formula, system, theory, remark, total m_spin [μ_B]
"one H2 molecule on free-standing monolayer 1H-WS2 with two S vacancies, one in each face and as close as they can be", dissociated and chemisorbed, r2SCAN+rVV10, "one such state, which may not be the lowest", 0.00